{"compound": "BaPdP", "space_group": "P63/mmc", "method": "r2SCAN", "magnetization M [μB per atom]": 0.0}
{"compound": "EuHF3", "space_group": "P4/nmm", "method": "r2SCAN", "remark": "the magnetic order is undecided", "magnetization M [μB per atom]": 1.4}
{"compound": "OsV2", "space_group": "I4/mmm", "method": "PBE", "magnetization M [μB per atom]": 0.0}
{"compound": "Co3K4F12", "space_group": "C2/m", "method": "r2SCAN+U", "remark": "the magnetic order is undecided", "magnetization M [μB per atom]": 0.3}
{"compound": "KAu2Sn2", "space_group": "I4/mmm", "method": "r2SCAN", "magnetization M [μB per atom]": 0.0}
{"compound": "Cu5NaS3", "space_group": "P6322", "method": "PBE", "magnetization M [μB per atom]": 0.0}
{"compound": "KAgZnO2", "space_group": "Cmcm", "method": "HSE06", "magnetization M [μB per atom]": 0.0}
{"compound": "In2Pd3NiY2", "space_group": "P-4m2", "method": "r2SCAN", "magnetization M [μB per atom]": 0.0}
{"compound": "Li5Zn4Pb", "space_group": "C2", "method": "r2SCAN", "magnetization M [μB per atom]": 0.0}
{"compound": "CaMg2GaN3", "space_group": "P63/mmc", "method": "r2SCAN", "magnetization M [μB per atom]": 0.0}
{"compound": "P2O2Cl2F2", "space_group": "P21/m", "method": "r2SCAN+D4", "magnetization M [μB per atom]": 0.0}
{"compound": "BeYB", "space_group": "P63/mmc", "method": "r2SCAN", "magnetization M [μB per atom]": 0.1}
{"compound": "CdAg2S2", "space_group": "I-42d", "method": "r2SCAN+rVV10", "magnetization M [μB per atom]": 0.0}
{"compound": "Cu3Si2O7", "space_group": "P-3m1", "method": "r2SCAN+D4", "magnetization M [μB per atom]": 0.0}
{"compound": "NbPa3Sb5", "space_group": "P63/mcm", "method": "r2SCAN+rVV10", "magnetization M [μB per atom]": 0.4}
{"compound": "Sr2SbI", "space_group": "P63/mmc", "method": "r2SCAN+rVV10", "magnetization M [μB per atom]": 0.0}